First-principles data

## In4PAs3 (space group Cmm2)
PET-OMAD-S+D3(BJ) (machine-learned potential) results
bulk modulus B0: 62 GPa